First-principles data

Formula, Symmetry, Case, Theory, Remark, Result, measured
trigonal ordered AlSe0.5S0.5, P-3m1, "nanosheet, 2L", RPBE+D3, -, theoretical band gap 1.70 eV, -
2H-SiC, P63mc, "Bi substituting for Si, 1 in 18", WC, doubtful: it includes the strain energy of another functional's geometry, substitution energy 6.56 eV, -
cubic zinc telluride, F-43m, "(110) slab, film 8.6 angstroms in thickness", PET-OMat-S (machine-learned potential), -, surface energy 0.23 J/m2, "surface energy 0.56 J/m² ((110) face, fracture energy, fracture experiments)"
rhombohedral SnPt2Se6, R-3, "neutral Pt on the Se site, simulation box of 36 atoms", PBE+D3(BJ), -, density of states within about 0.4 eV of the Fermi level 0.202 states/eV per atom, -
monoclinic ordered In0.5Al0.5N, Cm, "substitutional Sb impurity at the N site (site 2 of 6), substitution level 1/18", DFT-PBE, -, lattice constant a 11.32 Å; lattice constant b 3.395 Å; lattice constant c 9.643 Å; mean distance from the doped site to its 4 nearest neighbours 2.481 Å; change in volume per atom 6.269 %, -
monoclinic Sn2GeSi3N8, Pm, -, MACE-MPA-0 (machine-learned potential), -, volume 12.8 Å³/atom, -
monoclinic InGa2N2Sb, Cm, "neutral Sb on the In site, simulation box of 30 atoms", DFT-PBEsol, -, largest shift of a host atom 0.087 Å, -
MgZnO2, P-4m2, "neutral Zn vacancy, 32-atom cell", DFT (LDA), -, net spin moment of the cell 2 μB; largest spin moment on one atom 0.246 μB, -
Cs2Au2Br3Cl3, Fmm2, "(110) surface, 12.0 Å film", HSE06@PBE, "doubtful: the k-mesh, or the interpolation on it, may be too coarse", theoretical smallest direct gap 2.054 eV, -
tetragonal BaCdPF, P4/nmm, "(100) slab, film 4.3 angstroms in thickness", HSE06@PBE, -, theoretical smallest direct gap 1.527 eV, -
orthorhombic HfSn2SiO8, Cmmm, -, AM05, -, theoretical widest gap near the Fermi level 2.175 eV; theoretical gap between filled and empty levels 2.175 eV, -
trigonal YAgMg, P31m, "neutral Y vacancy, 27-atom simulation cell, with respect to the elemental phases", DFT-PBEsol, -, formation energy 0.49 eV, -